## Ru [P63/mmc], Mg-O pair (Mg on Ru's site and interstitial O), 96-site supercell, 1.84 Å apart, sharing no host neighbours, O beside 3 Ru
RPBE on rescaled r2SCAN geometries results
remark: not checked against measurements
binding energy E_b (positive values indicate an attractive interaction): 0.787 eV

## copper [Fm-3m], Co-Cl pair (Co on Cu's site and Cl on Cu's site), 108 atoms in the defect-free supercell
PBEsol on rescaled r2SCAN geometries results
remark: the same calculation in r2SCAN missed its lab check on indium's pairs in Cu and Ag
binding energy of the lowest-energy configuration found (positive = attractive): 0.061 eV

## molybdenum [Im-3m], W-N pair (W on Mo's site and interstitial N), 108-site supercell, pair separation 4.85 Å, 1 common host neighbor, N coordinated by 6 Mo
RPBE on rescaled r2SCAN geometries results
remark: not checked against measurements
binding energy E_b (positive values indicate an attractive interaction): 0.013 eV